Calculated properties

According to HISS, the (11-20) surface of Ca2NCl (space group P63/mmc) (9.0 Å film) has a theoretical smallest direct gap of 2.461 eV.
At the hybrid DFT (HSE06) level, the (010) surface of NaLiZnSe2 (sodium lithium zinc selenide) (space group C2/m) (t_film = 8.1 Å) shows a theoretical band gap of 2.74 eV.
At the hybrid DFT (HSE06) level, antimony substituting for silicon (Sb_Si) in ScCu2Si (scandium copper silicide) (space group Cmcm) (1-in-8 replacement) shows a density of states within about 0.4 eV of the Fermi level of 0.298 states/eV per atom.
At the DFT-PBEsol level, TiRu3P2 (space group Pmc21) shows a density of states within about 0.4 eV of the Fermi level of 0.480 states/eV per atom.
At the DFT-PBEsol level, AuCuGe4P4 (space group P2/c) shows a density of states within about 0.4 eV of the Fermi level of 0.303 states/eV per atom.
According to r²SCAN+D3(BJ)-ATM+SOC, the (10-10) surface of TaMo5 intermetallic (space group P-3m1) (t_film = 7.7 Å) has a density of states within about 0.2 eV of the Fermi level of 0.807 states/eV per atom.
According to hybrid DFT (HSE06), zinc-blende BePo (110) (space group F-43m) (t_film = 8.2 Å) has a mean distance to the nearest neighbour of 2.480 Å, a distance between the film's outermost nuclei of 6.572 Å and a shortest distance between two atoms of 2.460 Å.
At the PET-OMat-S (machine-learned potential) level, Ti2NbSn intermetallic (space group Ama2) shows a formation energy of -0.27 eV per atom.